Computed values

monoclinic Pd-Au-Ga compound Pd3Au2Ga2 in C2/m, monoclinic was studied in DFT-r2SCAN, where its DOS within ~0.2 eV of E_F equals 0.359 states/eV per atom. monoclinic cobalt titanium sulfide CoTi2S4 in C2/m, monoclinic (under an applied pressure of 6 GPa) was studied in DFT-HSE06, where its DOS within ~0.2 eV of E_F equals 0.322 states/eV per atom.